Calculated properties

With PBEsol, we obtain for Mo2RuNiSi2 (P-4m2, no. 115) an atomic volume of 15.0 Å3/atom.
With SG4, we obtain for In2SnI4 (C2/m) an atomic volume of 43.2 Å3/atom.